(110) chalcopyrite magnesium silicon nitride surface, slab thickness = 4.9 Å; DFT-PBEsol; valence band maximum below the vacuum level: 5.05 eV
SnPtS2Se2 in P2/m, sheet, 1 layer; rev-vdW-DF2; valence band maximum below the vacuum level: 6.15 eV
(11-20) WZ indium monophosphide surface, slab thickness = 10.4 Å; DFT-r2SCAN; valence band maximum below the vacuum level: 5.53 eV; vs expt.: InP (F-43m): ionisation energy = 5.7 eV (photoemission threshold)
(100) Ga2Al3P2As3 surface in Imm2, slab thickness = 7.9 Å; DFT-PBEsol; valence band maximum below the vacuum level: 5.30 eV